vdW-DF3-opt1 run on LaBi2O4Br (P4/mmm, tetragonal), +0.8% uniaxial strain along [100] finished: E_strained − E_unstrained = 0.408 meV/atom, uniaxial stress (tension positive) = 0.913 GPa
PET-MAD-S 1.6 (machine-learned potential) run on Ga4N3As (P3m1, trigonal), +3% uniaxial strain along [1-100], other dimensions held finished: lowest zone-center optical phonon frequency (negative if imaginary) = 67.79 cm⁻¹
r2SCAN run on LaLuCo2Si2 (Imma) (remark: without LO-TO splitting) finished: highest optical phonon frequency at Γ = 400 cm⁻¹
PET-MAD-S 1.6 (machine-learned potential) run on Zn2Cd2STe3 (C2, monoclinic) finished: isotropic shear modulus μ (Hill approximation) = 19.11 GPa, E_VRH = 50.45 GPa, highest Γ-point phonon frequency of the simulation cell = 280.0 cm⁻¹, alloy formation enthalpy from the I-42m parent compounds Zn4STe3 and Cd4STe3 = 2.656 meV/atom, Voigt-Reuss-Hill Poisson ratio ν_VRH = 0.320, vL (polycrystal) = 3.621 km s⁻¹
HSE06 run on Ta2Pd (I4/mmm, tetragonal) finished: lowest zone-center optical phonon frequency (negative if imaginary) = 92.12 cm⁻¹
PBEsol+DMFT run on Ni2Ga2Sn (P-3m1), -4.5% biaxial strain in the (0001) plane finished: maximum long-time d-shell magnetic moment in the paramagnetic phase = 0.026 μ_B, largest instantaneous d-shell magnetic moment = 0.938 μ_B, effective mass enhancement = 1.107
PBEsol run on Ti2Ge2O7 (C2/m, monoclinic) finished: volume per atom = 11.8 Å^3/atom
PET-OMat-S (machine-learned potential) run on Sc4C2SbP (P-6m2, hexagonal) finished: bulk modulus B = 101 GPa
HISS+SOC run on Cu4TiTe4 (I-42m, tetragonal), +0.75% uniaxial strain along [110] finished: computed Eg = 1.57 eV
r2SCAN+D3(BJ) run on TiMoS2Te2 (P3m1, trigonal), +1.5% shear strain between [11-20] and [0001] finished: average nearest-neighbor distance = 2.525 Å, smallest first-neighbour distance of molybdenum = 2.445 Å, maximum distance from Mo to its first-shell neighbors = 2.721 Å
PBEsol on HSE06 bands+SOC run on Ca2Si (Fm-3m), +4.5% uniaxial strain along [001] finished: direction-averaged μe at 300 K = 182.3 cm²/(V s), μe along the stress axis at 300 K = 141.6 cm²/(V s), electron mobility μe at 300 K averaged over directions normal to the stress axis = 202.7 cm²/(V s)
PBEsol run on CaCdBr2 (R-3m, rhombohedral) finished: bulk modulus B = 8 GPa
PBEsol run on Al4Sb3Se (Pmm2, orthorhombic) (remark: without LO-TO splitting) finished: highest optical phonon frequency at Γ = 301 cm⁻¹
r2SCAN run on Ti2SiGe3 (C2, monoclinic) finished: cell length a = 4.970 Å, lattice parameter b = 8.520 Å, length of lattice vector c = 5.004 Å, ρ_calc = 6.162 g/cc, average nearest-neighbor distance = 2.597 Å, conventional unit-cell parameter β = 119.6 °
PBEsol run on Ca2Hf3O8 (C2/m, monoclinic), +1.5% shear strain between [100] and [010] finished: E_strained − E_unstrained = 0.327 meV/atom, shear stress = 0.502 GPa
r2SCAN run on Ga4Al2BSb7 (R3m) finished: computed Eg = 0.00 eV